Simulation summary

PuOsB4(010) in Cmmm, orthorhombic, thickness t = 4.7 Å
functional: DFT-LDA
remark: not the ground state
workfunction: 3.49 eV

Zr6CuGa2 in P31m, trigonal, Cd(Ga), substituted fraction x = 1/12
functional: PET-OMat-S (machine-learned potential)
substitution energy E_sub: 1.52 eV

WC-type NbN in P-6m2, Re substituting for Nb, 1 in 18
functional: HSE06 hybrid DFT
remark: doubtful: it includes the strain energy of another functional's geometry
substitution energy E_sub: 3.40 eV

Cs2TaCl6 in P-3m1, trigonal
functional: MS1
ΔHf: -1.70 eV/atom
measured: Cs2TaCl6 (Fm-3m): formation enthalpy = -1711 kJ/mol (single crystal, 298 K)

TiNbAlN in P-6m2, hexagonal, V(N)⁰, periodic cell with 32 atoms
functional: HSE06 hybrid DFT
density of states within about 0.4 eV of the Fermi energy: 0.344 states/eV per atom

Al4TeSe2S in P3m1, trigonal, I(S), substituted fraction x = 1/4
functional: DFT-LDA
remark: doubtful: it includes the strain energy of another functional's geometry
substitution energy E_sub: 1.20 eV

Mg2Fe3P in R-3m, rhombohedral, Mg(Fe)⁰, 24-atom supercell, referenced to the pure elements
functional: HSE06 hybrid DFT
remark: not the ground state; doubtful: it includes the strain energy of another functional's geometry
energy of formation: 0.44 eV

Hf2NbTi2C5 in R-3m, rhombohedral, Ag(Ti), substituted fraction x = 1/8
functional: r2SCAN meta-GGA
density of states within about 0.4 eV of the Fermi energy: 0.282 states/eV per atom

Cu2SnCl6, Pd(Cu) in a sheet, substituted fraction x = 1/8
functional: DFT (PBEsol)
remark: doubtful
workfunction: 5.20 eV

PtGe2, film with its surfaces parallel to the (110) planes, ca. 11 Å thick, outermost platinum exchanged for nickel
functional: r2SCAN meta-GGA
density of states within about 0.2 eV of the Fermi energy: 0.345 states/eV per atom

Hf2AgPdCu2 in I4/mmm, tetragonal
functional: DFT (PBEsol)
density: 12.12 g/cm3
mean NN distance: 2.733 Å
cell length a: 4.760 Å
c: 16.90 Å
mean bond length at the Pd site for 10-fold coordination: 2.794 Å
mean bond length at the Ag site for 10-fold coordination: 2.785 Å

Ni2Ag2Cu2Al9 in P3m1, trigonal, V(Ni)⁰ (site 2 of 2), periodic cell with 45 atoms
functional: HSE06 hybrid DFT
density of states within about 0.4 eV of the Fermi energy: 0.196 states/eV per atom

Ga5PAs3Sb in Imm2, (010) surface, 6.1 Å film
functional: r2SCAN meta-GGA
E_vac − E_CBM: 4.76 eV

NiSbO2 in C2221, orthorhombic
functional: PBEsol+DMFT
largest persistent d-electron local moment in the paramagnet: 0.905 μB
largest unscreened (instantaneous) d-shell local moment: 1.054 μB

PbCd4S3Se2 in C2/m, monoclinic, As(Se), substituted fraction x = 1/10
functional: r2SCAN meta-GGA
cell length a: 13.24 Å
cell parameter along the b axis: 3.977 Å
c: 9.783 Å
average distance from the dopant site to its 6 nearest neighbors: 2.800 Å
per-atom volume change ΔV/V0: -0.348 %

Mg4La3(101) in I4/mmm, tetragonal, thickness t = 10.3 Å
functional: r2SCAN meta-GGA
workfunction: 3.21 eV

LaY3Zr4O14 in R-3m, rhombohedral
functional: r2SCAN meta-GGA
me*: 0.78 m₀

VW3Ir4 in Imm2
functional: r2SCAN meta-GGA
mean bond length at the W site for 11-fold coordination: 2.722 Å

NbIr8 in I4/mmm, tetragonal, V(Ir)⁰ (next to 11 Ir and 1 Nb), periodic cell with 27 atoms
functional: r2SCAN meta-GGA
density of states within about 0.4 eV of the Fermi energy: 0.923 states/eV per atom

Sn2TeSe6, Sn(Se)⁰ (next to 1 Sn and 2 Te) in a sheet, 27-atom supercell, referenced to the pure elements
functional: HSE06 hybrid DFT
energy of formation: 0.81 eV

Rb7Au5O2 in Immm, orthorhombic, N(O), substituted fraction x = 1/4
functional: DFT (PBEsol)
substitution energy E_sub: 4.27 eV

GeO2 in C2/m, monoclinic
functional: DD-r2SCANH
theoretical energy gap: 5.31 eV
measured: GeO2 (amorphous): optical gap = 5.6 eV (absorption edge, fused glass)

VWN2 in P3m1, trigonal, Vac(W)⁰ (site 1 of 3), periodic cell with 48 atoms
functional: r2SCAN meta-GGA
average displacement of first-nearest-neighbor atoms away from the defect site: 0.054 Å
max. displacement of host atoms: 0.125 Å

HfRuFeGa(110) in F-43m, cubic, thickness t = 8.6 Å
functional: r2SCAN meta-GGA
net magnetization: 0.42 μ_B/atom